Simulation summary

We ran LAK on BiCu (space group Pmma) (r2SCAN-relaxed structure, b < a < c) (remark: without dispersion, so weakly bound layers or chains may lie too far apart) and found that its ρλ along the a axis at constant λ is 12.3 ×10⁻¹⁶ Ω m², its resistivity–mean free path product for transport along b, constant-λ approximation is 16.4 ×10⁻¹⁶ Ω m², its ρλ along the c axis at constant λ is 100 ×10⁻¹⁶ Ω m² and its resistivity times electron mean free path (same λ for all states, from the directional mean of the conductivity) is 19.6 ×10⁻¹⁶ Ω m². When alpha-AlTi3C2 (DFT-r2SCAN optimised crystal structure) is calculated with LAK, the ρλ along the a axis at constant λ is 15.0 ×10⁻¹⁶ Ω m², the ρλ along the c axis at constant λ is 67.1 ×10⁻¹⁶ Ω m² and the resistivity times electron mean free path (same λ for all states, from the directional mean of the conductivity) is 20.2 ×10⁻¹⁶ Ω m².